{"compound": "ThP2S6", "space_group": "P42/m", "method": "HSE06", "calculated energy band gap [eV]": 3.5}
{"compound": "CaZn3Ta4N4O8", "space_group": "P-42m", "method": "mBJ", "calculated energy band gap [eV]": 2.5}
{"compound": "AlAuTa₂", "system": "(110) slab, around 8 angstroms thick, outermost aluminum swapped out for gallium", "method": "HSE06", "calculated energy band gap [eV]": 0.0}
{"compound": "Cd₂CaSbBr₃", "space_group": "P4/mmm, no. 123", "method": "LDA", "calculated energy band gap [eV]": 0.0}
{"compound": "Zr₃S₂Se₃Te", "space_group": "Cm, no. 8", "method": "HSE06+D3", "calculated energy band gap [eV]": 0.5}
{"compound": "Ni₂PdCo₃", "space_group": "P-6m2, no. 187", "method": "PBEsol", "calculated energy band gap [eV]": 0.0}
{"compound": "Zn₆AuCoPt₈", "space_group": "Cmmm, no. 65", "method": "OFR2", "calculated energy band gap [eV]": 0.0}
{"compound": "Cu2TeSe3", "space_group": "Cc", "system": "(010) surface, 11.4 Å film", "method": "HSE12", "calculated energy band gap [eV]": 1.1}
{"compound": "Cu₆Ag₆Ru₃Co", "space_group": "Pm, no. 6", "method": "HSE06", "calculated energy band gap [eV]": 0.0}
{"compound": "AuLaBa₂", "space_group": "P4mm, no. 99", "method": "BEEF-vdW", "calculated energy band gap [eV]": 0.0}
{"compound": "double perovskite ScSr₂SbO₆", "space_group": "P2₁/c, no. 14", "method": "WC", "calculated energy band gap [eV]": 3.7}
{"compound": "LaHfRh2", "space_group": "P4/mmm", "system": "(110) surface, 9.2 Å film", "method": "HSEsol", "calculated energy band gap [eV]": 0.0}
{"compound": "platinum (Pt)", "system": "(10-10) slab, thickness t ≈ 10 Å", "method": "HSE06", "calculated energy band gap [eV]": 0.0}
{"compound": "BaAs₃", "space_group": "P2₁/c, no. 14", "method": "HSE06", "calculated energy band gap [eV]": 1.6}
{"compound": "Ti₂La₃N₆", "system": "(101) slab, about 8 Å thick, orientation given in the ordered crystal's axes, with vanadium in place of the outermost titanium", "method": "HISS", "calculated energy band gap [eV]": 1.8}
{"compound": "Zr2TiO6", "space_group": "P42/mnm", "method": "PBEsol", "calculated energy band gap [eV]": 2.6}
{"compound": "(010) AlIn₄P₂Sb₃ surface", "space_group": "Imm2, no. 44", "system": "4.4 Å thick film", "method": "HISS+SOC", "calculated energy band gap [eV]": 1.3}
{"compound": "scheelite SrWO4", "space_group": "I41/a", "method": "HSE06", "calculated energy band gap [eV]": 5.5}
{"compound": "(110) GaPtGe surface", "space_group": "F-43m, no. 216", "system": "6.3 Å thick film", "method": "HSE12s+SOC", "calculated energy band gap [eV]": 0.0}
{"compound": "MoCl4", "space_group": "C2/m", "method": "r²SCAN+rVV10", "calculated energy band gap [eV]": 0.2}
{"compound": "BaIrRhB2", "space_group": "I-4m2", "method": "HSE12s", "calculated energy band gap [eV]": 0.0}
{"compound": "(110) Pd₂ZrLa surface", "space_group": "P4/mmm, no. 123", "system": "4.7 Å thick film", "method": "HSE06", "calculated energy band gap [eV]": 0.0}
{"compound": "La3RhSe2", "system": "(001) film, about 9 Å thick (on the ordered crystal's own axes)", "method": "BEEF-vdW", "calculated energy band gap [eV]": 0.0}
{"compound": "Co2PtNi3", "space_group": "R-3m", "method": "PBEsol+DMFT", "calculated energy band gap [eV]": 0.0}
{"compound": "(10-10) RhAuO₂ surface", "space_group": "P6₃/mmc, no. 194", "system": "10.6 Å thick film", "method": "HSE06", "calculated energy band gap [eV]": 0.9}
{"compound": "(010) Ir₅Fe surface", "space_group": "Cm, no. 8", "system": "5.4 Å thick film", "method": "HSE12s", "calculated energy band gap [eV]": 0.0}
{"compound": "(001) Hf₅N₄ surface", "space_group": "I4/m, no. 87", "system": "9.1 Å thick film", "method": "HSE06", "calculated energy band gap [eV]": 0.0}
{"compound": "Ga₄In₂Te₃S₃", "space_group": "Cm, no. 8", "method": "vdW-DF3-opt1", "calculated energy band gap [eV]": 1.1}
{"compound": "Ba2Au6SiGe", "space_group": "P4mm", "method": "SOGGA", "calculated energy band gap [eV]": 0.0}
{"compound": "ZnHgS₂", "space_group": "Pna2₁, no. 33", "method": "r²SCAN+SOC", "calculated energy band gap [eV]": 1.1}
{"compound": "(110) Pd₃Sr₂ surface", "space_group": "Cmce, no. 64", "system": "9.7 Å thick film", "method": "r²SCAN", "calculated energy band gap [eV]": 0.0}
{"compound": "(110) ZnIr₂V surface", "space_group": "P4/mmm, no. 123", "system": "9.9 Å thick film", "method": "HSE06", "calculated energy band gap [eV]": 0.0}